Computed values

Formula, Space group, System, Functional, Result
RuRh2Si4, #88, -, r²SCAN, incompressibility 205 GPa
LiLuZn2Te4, #160, -, r2SCAN+rVV10, cell volume per atom 29.0 Å³/atom
WBSe3, P-3m1, (0001) surface, r2SCAN+rVV10, surface energy 0.20 J/m^2
Zn3GaO4, #121, -, r²SCAN, D_calc 5.62 g/cm^3; formation energy with respect to competing phases 131 meV atom⁻¹; crystal binding energy relative to isolated atoms 3.86 eV/atom; density of states at the Fermi level 0.10 per eV per atom